formula; symmetry; theory; net magnetization [μ_B/atom]
Mo-Ir-Pt compound MoIr₅Pt₃; #166; DFT-PBEsol; 0.00
LaRu3Rh3As4; P-6m2; DFT (LDA); 0.00
Ge₂Ta₄N₃; #187; DFT (r2SCAN); 0.00
Ti3Si5Sb; Pmmn; DFT (r2SCAN); 0.00
Ba4Bi5As2; P2/m; r²SCAN+rVV10; 0.00
lithium lutetium magnesium nitride (LiLuMgN₂); #156; DFT (r2SCAN); 0.00
LiCo2O4; Fd-3m; DFT (r2SCAN); 0.14
BiZnO₂Cl; #99; r²SCAN+D4; 0.00